DFT results

Formula; Symmetry; System; Method; Result
YFe2Si2; I4/mmm; -; revTPSS; density of states within about 0.2 eV of the Fermi energy 0.925 states/eV per atom
zinc-blende GaP; -; [110] axis strained uniaxially by -2%; PET-OMat-S (machine-learned potential); min. optical phonon freq. at Γ (imag. as negative) 346.3 cm⁻¹
Ba4BiSb; I4mm; -2.4% biaxial strain in the (001) plane, other dimensions held; DFT-PBE; "average distance from each atom to its closest neighbor 3.583 Å; shortest Sb–neighbor distance in the first coordination shell 3.549 Å; largest Sb–ligand distance in the first coordination shell 3.782 Å"
CuPt-ordered Ga0.5Al0.5As; R3m; -; DFT-PBE; min. optical phonon freq. at Γ (imag. as negative) 65.64 cm⁻¹
CoCu; C2/m; -1.6% uniaxial strain along [100]; MEAM (force field); "E_strain 1.884 meV/atom; uniaxial stress (+ tensile, − compressive) -3.248 GPa"
ordered NiSi0.75Ge0.25; Pm; -2.25% (010) biaxial strain, out-of-plane dimension fixed; DFT-PBE; "density of states within about 0.2 eV of the Fermi energy 0.268 states/eV per atom; E_strain 13.83 meV/atom; mean in-plane stress σ_∥ (positive = tensile) -8.060 GPa"
B2AsSb; R3m; -; DFT-PBEsol; "unit cell dimension a 3.537 Å; lattice parameter c 17.36 Å; crystal density 5.783 g cm⁻³; average distance from each atom to its closest neighbor 2.113 Å; shortest Sb–neighbor distance in the first coordination shell 2.196 Å; largest Sb–ligand distance in the first coordination shell 2.265 Å"
ReMoO6; P4mm; -; DFT-r2SCAN; "single-crystal elastic constant C33 227.7 GPa; single-crystal elastic constant C44 64.20 GPa; polycrystalline Poisson's ratio ν (Hill average) 0.284; longitudinal wave velocity of the polycrystalline aggregate 7.485 km/s; polycrystalline transverse sound velocity 4.109 km/s; elastic Debye temperature θ_D 572.0 K"